First-principles data

PET-OMat-S (machine-learned potential) gives tetragonal RhFeBaP2 in I-4m2 (ε = +1% along [001], all other strain components zero) (remark: without LO-TO splitting) a highest Γ-point phonon frequency of 381 1/cm.
PET-OMat-S+D3(BJ) (machine-learned potential) predicts that trigonal K5RbP2 in P3m1 (+1.5% equibiaxial strain in (0001), other strain components zero) (remark: without LO-TO splitting) has a highest Γ-point phonon frequency of 172 1/cm.
HISS+SOC predicts that tetragonal Ag2Ba2SeTeBr2 in P4mm (remark: without LO-TO splitting) has a highest Γ-point phonon frequency of 156 1/cm.
AM05 gives NaGeO6I in P312 (remark: without LO-TO splitting) a highest Γ-point phonon frequency of 692 1/cm.